InGa2P2Sb (space group Cm) / r²SCAN / volume 24.6 Å³/atom
monoclinic Ba4 Cl4 I1 Sb1 (space group No. 8) / GGA-PBEsol / static permittivity 9.7